formula  system  method  remark  result
Rh thermal ALD process [RhCl(PF3)2]2/B2H6 on Rh(211)  doses: 10 Pa for 2 s then 100 Pa for 10 s, with 5 s purges  a mean-field microkinetic model on rev-vdW-DF2 (worse than guessing on published processes)  this model missed its lab check; every site acts as a step edge in the model; saturation is unsure, as dense layers rebuild the surface; unlimited, CVD-like growth from an endless supply of gas, with solid Rh2P favoured  net Rh growth per cycle (400 °C) 60 atoms/nm²
thermal atomic layer deposition of RhAl from RhH(PF3)4, followed by AlCl3 and then H2, on the mixed Al/Rh-terminated RhAl(110) surface  doses: 10 Pa for 2 s then 100 Pa for 10 s then 100 Pa for 10 s, with 5 s purges  a mean-field microkinetic model on rev-vdW-DF2 (worse than guessing on published processes)  this model missed its lab check; growth from the precursor alone may be false; no growth of RhAl, with solid Rh2P favoured; that may be false, as this functional puts deposition too far uphill  net Rh growth per cycle (100 °C) 0.00 atoms/nm²